{"formula": "Ca3Si2As4", "sg": "P21/c", "xc": "HSE", "calculated lowest direct bandgap [eV]": 1.43, "calculated band-gap energy (incl. SOC) [eV]": 1.41}